Calculated properties

Compound & Case & Theory & Remark & Spacing between cation layers 1 and 2 (counted from the polarization's positive face) [Å] & Spacing between cation layers 2 and 3 (counted from the polarization's positive face) [Å] & Spacing between cation layers 3 and 4 (counted from the polarization's positive face) [Å] & Spacing between cation layers 4 and 5 (counted from the polarization's positive face) [Å] & Spacing between cation layers 5 and 6 (counted from the polarization's positive face) [Å] \\
\hline
free-standing (001) slab of polar orthorhombic (Pca21) HfO$_{2}$ with 6 cation layers & polar axis c, 1×2 cell, with 2 × (OH⁻ added on the positive face and H⁺ added on the negative face) per 52 Å² cell & r2SCAN+rVV10 & not checked against measurements & 2.407 & 2.511 & 2.504 & 2.533 & 2.547 \\